GeSb2Te4, sheet | rev-vdW-DF2 (remark: doubtful) | CBM depth below vacuum: 4.9 eV
ordered ZrS0.5Se1.5, atomically thin sheet | DFT (PBEsol) | CBM depth below vacuum: 5.6 eV
PtSe2, sheet, +1% uniaxial strain in its plane, at right angles to a shortest lattice vector, other dimensions held | LAK | CBM depth below vacuum: 4.4 eV
Ga4Te2SeS, sheet, -2.4% biaxial strain in its plane | HSE06@PBE (remark: doubtful) | CBM depth below vacuum: 3.3 eV
MoS2, atomically thin sheet, uniaxial Δa/a0 = +1%, with a the shortest lattice vector | r2SCAN meta-GGA | CBM depth below vacuum: 4.5 eV
ZrNBr, sheet, -1% biaxial strain in its plane | DFT (PBEsol) | CBM depth below vacuum: 4.6 eV
WSSe, atomically thin sheet | DFT (PBE) (remark: doubtful) | CBM depth below vacuum: 3.8 eV
BiSbSe3, atomically thin sheet, isotropic in-plane strain of +2.4% | DFT-LDA (remark: doubtful) | CBM depth below vacuum: 5.6 eV
AlP, atomically thin sheet | r2SCAN meta-GGA | CBM depth below vacuum: 2.7 eV
ordered SnS1.5Se0.5, atomically thin sheet | MS2 (remark: doubtful) | CBM depth below vacuum: 4.9 eV
SnAs2Se2Te2, sheet | rVV10 (remark: doubtful) | CBM depth below vacuum: 4.5 eV
CoBr2, atomically thin sheet, isotropic in-plane strain of +3% | DFT (PBEsol) | CBM depth below vacuum: 5.9 eV
ordered InTe0.5Se0.5, atomically thin sheet | HSE06 hybrid DFT (remark: doubtful) | CBM depth below vacuum: 4.1 eV
GeTe, atomically thin sheet | DFT (PBE) | CBM depth below vacuum: 3.4 eV
ordered Hf0.5Zr0.5S2, atomically thin sheet | HSE06@PBE | CBM depth below vacuum: 4.8 eV
ordered InSe0.5S0.5, atomically thin sheet | SCAN (remark: doubtful) | CBM depth below vacuum: 4.5 eV
ordered Hf0.5Zr0.5SSe, atomically thin sheet, isotropic in-plane strain of +2% | optB86b-vdW | CBM depth below vacuum: 5.2 eV
SnS, sheet | DFT (PBEsol) | CBM depth below vacuum: 3.2 eV
MoW2S3Se3, atomically thin sheet, isotropic in-plane strain of +1% | DFT (PBE) (remark: doubtful) | CBM depth below vacuum: 3.9 eV
InGaO2, sheet | HSE06@PBE (remark: doubtful) | CBM depth below vacuum: 6.5 eV
ordered HfSe0.25S1.75, atomically thin sheet | DFT (PBEsol) | CBM depth below vacuum: 5.2 eV
MnSb2F12, atomically thin sheet, uniaxial strain εyy = -0.75%, y in-plane and ⊥ shortest lattice vector | HSE03 | CBM depth below vacuum: 5.5 eV
BiSbI6, sheet, +1% uniaxial strain along a shortest lattice vector | DFT-LDA | CBM depth below vacuum: 3.9 eV
CdI2, atomically thin sheet, isotropic in-plane strain of -2% | r2SCAN meta-GGA | CBM depth below vacuum: 3.7 eV